Calculated properties

PdCuZnAl (110) [No. 216], 8.4 Å thick
functional: r2SCAN+SOC
remark: doubtful: the k-mesh, or the interpolation on it, may be too coarse
work function Φ: 4.8 eV